Simulation summary

We ran ωB97M-V//ωB97X-D3(BJ) on the gas-phase dissociation SiHFBr2⁻ → SiFBr2 + H⁻ (remark: not checked against measurements) and found that its dissociation energy D_0 is 3.81 eV.
When N_O–Zn_Ga in InGaZnO₄ (P2/m) (Ga and Zn ordered in rows, charge +3, spin 1/2, on the O site with 1 Ga and 3 In at a mean 2.15 Å, about C1 symmetry, nucleus: Zn with 4 O at 1.88 to 2.07 Å, part of the defect, 2.74 Å from the atom with the most spin) is calculated with DD-PBE0 on HSE06 geometries, the ⁶⁷Zn quadrupolar coupling constant C_Q is -30.3 MHz and the net spin within the atom's Voronoi cell is 0.003 electrons.
When an F atom (bonded to Mo; F-Mo 1.86 Å) of intact adsorbed MoF6 on bare Co(0001) (coverage 1.19 per nm²) is calculated with r2SCAN on r2SCAN+rVV10 geometries (remark: at best metastable, as a reacted form is lower; a charge-transfer final state, so the main line may lie higher), the Bader atomic charge q(F) in the core-hole final state, hole charge counted is 0.03 e and the adsorbate Bader electron gain in the core-hole state (overstates charge transfer) is 0.85.
When Si on N's site in BN (F-43m) (charge -1, no free-carrier scattering, 1e20 defects/cm³) is calculated with HSE06 (partly with r2SCAN force constants) + T-matrix and Boltzmann transport (remark: the same calculation in r2SCAN missed its lab check on dopants that give free carriers), the mean inverse phonon lifetime at 3 THz from the defect mass difference alone is 0.028 ns⁻¹, the mean inverse phonon lifetime at 4 THz from the defect mass difference alone is 0.093 ns⁻¹, the mean inverse phonon lifetime at 6 THz from the defect mass difference alone is 0.56 ns⁻¹, the mean inverse phonon lifetime at 8 THz from the defect mass difference alone is 2.3 ns⁻¹, the mean inverse phonon lifetime at 12 THz from the defect mass difference alone is 26 ns⁻¹ and the mean inverse phonon lifetime at 16 THz from the defect mass difference alone is 63 ns⁻¹.
We ran r2SCAN+rVV10//rev-vdW-DF2 on the reaction CHCCHO* + O* → CHCCO* + OH* on Cu(111) (remark: not checked against measurements) and found that its reaction energy at infinite separation of the adsorbed species is -0.17 eV.
When germanium (space group Fd-3m) substitutionally doped with boron to 2.0×10²⁰ atoms/cm³ (0.463 atomic percent) (periodic dopants in charge state q = 0, undoped lattice parameters from r2SCAN, w/o SOC, CB edge taken as E_c(L)) is calculated with r2SCAN (remark: not checked against measurements), the height of the valence-band maximum (VBM) above the Fermi energy is 0.152 eV and the E_C − E_F is 0.592 eV.
We ran HSE06 on r2SCAN+rVV10 geometries on La-doped wurtzite Al₀.₆₇Sc₀.₃₃N with La on 16.7% of cation sites (film orientation (0001), biaxial strain 0%, one Al₂₄Sc₁₆La₈N₄₈ SQS, switching path: uniform, via layered hexagonal) and found that its calculated band gap (at the transition state) is 2.15 eV.
We ran LDA on m-phase Hf₀.₂₅Zr₀.₇₅O₂ (P21/c), uncompensated V_O site fraction 4.69% (zero stress, one Zr₂₄Hf₈O₆₁ special quasirandom structure (SQS)) (remark: not checked against measurements) and found that its direction-averaged clamped-strain static permittivity is 19.8, its average ion-clamped dielectric constant ε_∞ is 6.33, its lowest principal static κ at fixed strain is 15.7, its intermediate principal static dielectric constant at constant strain is 20.8 and its largest principal static ε_r at constant strain is 22.8.
When interstitial C in monoclinic ZrO2 (P21/c) (in the lowest form on its migration path) is calculated with HSE06 (remark: not checked against measurements), the lowest principal value of the elastic dipole tensor for q = -2, E_F = E_VBM (positive = expansive) is 5.6 eV, the elastic dipole P_mid (intermediate eigenvalue, positive for outward expansion of the crystal), charge -2, E_F = VBM is 10.2 eV and the P_1 in the -2 charge state for E_F = E_v (elastic dipole principal values ordered P_1 ≥ P_2 ≥ P_3, positive for dilatation of the crystal) is 18.5 eV.
When hexafluorobutadiene adsorbed on bare Ge(100), with buckled dimers (p(2×2)) (molecular adsorption, coverage 0.78 nm⁻²) is calculated with r2SCAN+rVV10, the surface preparation energy (distortion to the adsorption geometry) is 0.76 eV, the molecular deformation energy on adsorption is 2.67 eV, the interaction energy between the distorted adsorbate and distorted surface is -5.67 eV and the E_c^nl contribution to E_ads is -0.43 eV.
We ran r2SCAN on Br bound to a monovacancy in W (Im3̄m) (Br coordinated by 14 W) and found that its net Bader charge of bromine is -0.64 e and its QTAIM atomic basin volume of Br is 16.7 Å3.
We ran r2SCAN+rVV10 on rescaled rev-vdW-DF2 geometries on B_Si in CoSi(100) (Co/Si-terminated, site depth 3.0 Å) (remark: the same calculation in rev-vdW-DF2 missed its lab check on pure metals; the slab may have a lower magnetic state; the clean slab may be magnetic) and found that its substitution energy E_sub with BH₃ gas minus 3/2 H₂ as the B reservoir and solid Si as the Si reservoir is 0.57 eV.